Simulation summary

Calculations on Cd substituting for In (site 1 of 2) in In2Ga2SeTe3 in P3m1 (1 in 8) with r²SCAN0 yield a calculated largest energy gap near the Fermi level of 0.880 eV and a calculated HOMO-LUMO energy gap ΔEHL of 0.000 eV. Calculations on substitutional hydrogen on the fluorine site (H_F) (site 2 of 3) in monoclinic BaBOF3 in P21/c, monoclinic (on 1 of 24 sublattice sites) with HISS (remark: doubtful: the cell isn't fully relaxed) yield a calculated largest energy gap near the Fermi level of 7.316 eV and a calculated HOMO-LUMO energy gap ΔEHL of 7.316 eV. With rVV10, we obtain for Hf3ZrS4Se4 in P2/m a calculated largest energy gap near the Fermi level of 0.414 eV and a calculated HOMO-LUMO energy gap ΔEHL of 0.414 eV. Calculations on a neutral vacancy on the zinc sublattice (V_Zn) in triclinic ZnN6 in P1, triclinic (28-atom simulation cell) with DFT-r2SCAN yield a calculated largest energy gap near the Fermi level of 3.520 eV and a calculated HOMO-LUMO energy gap ΔEHL of 0.362 eV. With DFT-r2SCAN, we obtain for substitutional chlorine on the sulfur site (Cl_S) in monoclinic KNa2PO3S in Cm, monoclinic (on 1 of 4 sublattice sites) a calculated largest energy gap near the Fermi level of 1.821 eV and a calculated HOMO-LUMO energy gap ΔEHL of 1.821 eV. With DFT-HSE06, we obtain for a neutral vacancy on the tin sublattice (V_Sn) in orthorhombic HfSn2GeO8 in Cmmm, orthorhombic (24-atom simulation cell) a calculated largest energy gap near the Fermi level of 1.189 eV, a calculated HOMO-LUMO energy gap ΔEHL of 0.714 eV, a net magnetic moment of the simulation cell (spin only) of 4 μ_B and a max. atomic spin moment ms of 0.956 μ_B. Calculations on substitutional cobalt on the manganese site (Co_Mn) in hexagonal RbMnI3 in P63/mmc, hexagonal (on 1 of 6 sublattice sites) with PBE0 (remark: doubtful) yield a calculated largest energy gap near the Fermi level of 3.618 eV. In the lab, undoped Zn2SiO4 (willemite, R-3) shows a band gap of 5.4 eV. Calculations on Au substituting for Si in Zn2SiO4 in I-42d (1 in 4) with TPSSh yield a calculated largest energy gap near the Fermi level of 1.161 eV, a calculated HOMO-LUMO energy gap ΔEHL of 0.987 eV, a net magnetic moment of the simulation cell (spin only) of 1 μ_B and a max. atomic spin moment ms of 0.284 μ_B.